DFT results

According to r2SCAN+D3(BJ), HfSn2Te6 [R-3] (pressure: 2 GPa) has a lowest q = 0 optical phonon frequency ν_opt (minus sign if imaginary) of 42.47 cm^-1.
At the r2SCAN+D3(BJ) level, CNGS (Ca3Ga3Si2NbO14) shows a relative permittivity εr (electronic contribution, averaged over directions) of 3.357, a polarization-averaged long-wavelength refractive index of 1.832 and a ne − no of 0.086.